DFT results

* CH3NH2(ads) → CH2NH2(ads) + H(ads) on the Ru(10-15) surface: optB88-vdW//rev-vdW-DF2 (remark: the same calculation in rev-vdW-DF2 missed its lab check) intrinsic activation energy of the surface step, from the adsorbed reactant 0.58 eV, apparent activation energy relative to the gas-phase reactant -0.98 eV